clean (110) surface of tungsten, reaction Hf(NMe2)4 → C8H23HfN4* + H* (by C-H scission; Hf(NMe2)4 = tetrakis(dimethylamido)hafnium) at a full inhibitor layer of pyrrole (bound by pyrrole → C4H4N* + ½ H2; 4.7 per nm²), A = 1.48 nm² per cell by r²SCAN+rVV10 (remark: an unconfirmed saddle) → Bader partial charge on the reacting W atom in the transition-state structure 0.48 e, Bader partial charge on the reacting C atom in the transition-state structure 0.45 e, Bader partial charge on the reacting H atom in the transition-state structure -0.24 e